First-principles data

At the DD-PBE0 on HSE06 geometries level, a niobium dopant on a gallium site (Nb_Ga) in beta-Ga2O3 (charge +1, spin 1/2, on the Ga site with 6 O at a mean 2.00 Å, about Cs symmetry, nucleus: Ga with 4 O at 1.82 to 1.90 Å, 3.38 Å from the atom with the most spin) shows a quadrupole coupling eQVzz/h of ⁶⁹Ga of 21.4 MHz and a net spin on the atom (in its Voronoi cell) of 0.001 electrons.

According to DD-PBE0 on HSE06 geometries, a manganese–vacancy defect pair (Mn_Ga–Va_Ga) in wurtzite GaN (P63mc, no. 186) (charge -3, spin 2, about Cs symmetry, nucleus: Ga with 4 N at 1.85 to 1.99 Å, 3.11 Å from the atom with the most spin, mean of 2 alike) (remark: may be spin-contaminated) has a quadrupole coupling eQVzz/h of ⁶⁹Ga of -32.6 MHz and a net spin on the atom (in its Voronoi cell) of 0.008 electrons.